Computed values

- Zr₈Ge₂C₃N₃ (P3̄m1), neutral zirconium vacancy (next to 6 N), relative to the pure elements, supercell of 48 atoms: DFT-r2SCAN defect formation energy 3.21 eV
- RuRh₂NiAl₄ (Amm2), neutral antisite nickel on the rhodium sublattice (site 1 of 2), relative to the pure elements, supercell of 32 atoms: DFT-HSE06 (remark: doubtful: it includes the strain energy of another functional's geometry) defect formation energy 1.83 eV
- SnGe₅ (P3̄m1), neutral germanium vacancy (site 5 of 5), Ge-rich limit, 36-atom supercell: DFT (LDA) (remark: doubtful: it includes the strain energy of another functional's geometry) defect formation energy 2.84 eV
- Cs2Cd2AsBi (P4mm), neutral Cs interstitial, 24-atom cell, from the pure elements: AM05 (remark: doubtful: it includes the strain energy of another functional's geometry) defect formation energy 1.63 eV
- Mg₄SnSiO₈ (P3m1), neutral magnesium vacancy (site 2 of 2), relative to the pure elements, supercell of 42 atoms: DFT-r2SCAN defect formation energy 10.85 eV
- YbCoIn₅ (P4/mmm), neutral antisite indium on the ytterbium sublattice, relative to the pure elements, supercell of 28 atoms: DFT (LDA) (remark: doubtful: it includes the strain energy of another functional's geometry) defect formation energy 2.89 eV
- GeSiC₃ (Cm), neutral antisite germanium on the silicon sublattice, relative to the pure elements, supercell of 50 atoms: DFT-r2SCAN defect formation energy 1.44 eV
- VNi14Ge (P4/mmm), neutral Ni vacancy (site 3 of 5), 32-atom cell, from the pure elements: mBEEF (remark: doubtful: it includes the strain energy of another functional's geometry) defect formation energy 1.60 eV
- TaNbC₂ (P2/m), neutral tantalum vacancy (site 1 of 2), relative to the pure elements, supercell of 24 atoms: DFT-r2SCAN defect formation energy 4.46 eV
- Ir4Ga3Al (P4/mmm), neutral He interstitial, 32-atom cell, from the pure elements: DFT-r2SCAN defect formation energy 4.78 eV
- Sr₂Pd₄AuGa₃ (P4̄m2), neutral palladium vacancy (site 1 of 3), relative to the pure elements, supercell of 30 atoms: DFT-r2SCAN defect formation energy 1.49 eV
- AuSn₂Sb (R3m), neutral tin self-interstitial, relative to the pure elements, supercell of 28 atoms: SevenNet-l3i5 (machine-learned potential) (remark: doubtful: the cell, or its vacuum, may be too small for this result) defect formation energy 0.65 eV